First-principles data

With r²SCAN, we obtain for Rh₆Ir₂Pt intermetallic [C2/m, No. 12] an energy of formation of 0.0 eV/atom. With r²SCAN+U, we obtain for CaWBO5 [C2/c] an energy of formation of -2.6 eV/atom. With r²SCAN+rVV10, we obtain for Rb₂CdSbH [P2₁/m, No. 11] an energy of formation of -0.4 eV/atom. Calculations on Hf6RhSb2 [P-62m] with r²SCAN yield an energy of formation of -0.6 eV/atom. With r²SCAN+U, we obtain for Ti₂O₂(PO₄) [C2/m, No. 12] an energy of formation of -2.9 eV/atom. Calculations on C₁₂H₆N₂O₉Re₂ [P1̄, No. 2] with r²SCAN+rVV10 yield an energy of formation of -0.5 eV/atom. Calculations on Ta₂Ru₃Pt₃ intermetallic [Pmmm, No. 47] with r²SCAN yield an energy of formation of -0.6 eV/atom. With r²SCAN, we obtain for Pd₉In₂Ga intermetallic [P4/mmm, No. 123] an energy of formation of -0.5 eV/atom. Calculations on Ca₂Ni₇ intermetallic [R3̄m, No. 166] with r²SCAN yield an energy of formation of -0.1 eV/atom. With r²SCAN, we obtain for BaV₂TeO₈ [P2₁/c, No. 14] an energy of formation of -2.4 eV/atom. With r²SCAN+rVV10, we obtain for Li2In2TeSe3 [C2] an energy of formation of -0.9 eV/atom. Calculations on CdHfSiO₅ [C2/c, No. 15] with r²SCAN yield an energy of formation of -2.9 eV/atom.